{"formula": "scheelite-type ReNaO4", "xc": "DFT-PBEsol", "highest zone-centre vibration of the computed cell [cm⁻¹]": 961.4}
{"formula": "HfZrO4", "sg": "Cmmm", "case": "(100) surface, 3.4 Å film", "xc": "DFT-r2SCAN", "calculated band gap [eV]": 0.00}
{"formula": "TaLaMg2O6", "sg": "R-3, #148", "xc": "DFT-PBEsol", "static dielectric constant": 36.8}
{"formula": "AlIn2N3", "sg": "Cmc2_1, #36", "xc": "DFT-PBE", "lattice constant a [Å]": 3.405, "lattice constant b [Å]": 17.93, "lattice constant c [Å]": 5.517, "density [g/cm³]": 5.890, "mean distance to the nearest neighbour [Å]": 2.039, "mean distance from N to its 2 nearest neighbours [Å]": 2.010}